DFT results

crystal & symmetry & system & functional & remark & result \\
\hline
Pr2O2Te & I4/mmm, tetragonal & Sm-for-Pr substitution (SmPr) & r2SCAN with HSE06 band edges & 4f levels left out & transition level above valence band (+1/0) 0.03 eV; transition level below conduction band (+1/0) 2.33 eV \\
Ca2GeSiN4 & I-4 & Ca vacancy, site 2c at 0 0.5 0.25 & DD-RSH-CAM & - & transition level above valence band (-1/-2) 1.33 eV; transition level below conduction band (-1/-2) 4.23 eV \\
Al2 Ru3 Si3 & P-1 & Dy incorporated on the Ru sublattice, atomic position 2i: 0.04, 0.29, 0.42 & DFT-HSE06 & further charges may be stable; 4f levels left out & transition level above valence band (+1/0) 0.20 eV; transition level below conduction band (+1/0) 0.40 eV; transition level above valence band (0/-1) 0.25 eV; transition level below conduction band (0/-1) 0.35 eV \\
rutile GeO2 & - & Sb-for-Ge substitution next to an As-for-Ge substitution (SbGe–AsGe) & DFT-r2SCAN & - & transition level above valence band (+2/0) 2.28 eV \\